1. La$_{8}$O$_{4}$Se$_{3}$S$_{5}$ (space group #1): PBEsol+D3(BJ) (remark: doubtful) hole mass (harmonic mean over directions) 0.794 m_e
2. Sb8Te3Se2S7 (space group Pm): r²SCAN+rVV10 hole mass (harmonic mean over directions) 0.735 m_e
3. Cs5Ca2As3 (space group I4/mmm): RPBE hole mass (harmonic mean over directions) 0.615 m_e
4. W$_{2}$MoTe$_{2}$S$_{2}$Se$_{2}$, 2D slab: revTPSS (remark: doubtful) hole mass (harmonic mean over directions) 0.522 m_e
5. WSeTe (space group P63mc), sheet, 1 layer: DFT (LDA) hole mass (harmonic mean over directions) 0.519 m_e
6. In$_{5}$Ga$_{3}$Al$_{2}$Sb$_{10}$ (space group #6): DFT-r2SCAN (remark: doubtful: the gap is so narrow that the bands may be inverted) hole mass (harmonic mean over directions) 0.056 m_e
7. Al$_{5}$As$_{4}$Sb (space group #160): DFT (LDA) hole mass (harmonic mean over directions) 0.257 m_e
8. Li3Cl2I (space group I4/mmm): DFT (LDA) hole mass (harmonic mean over directions) 0.568 m_e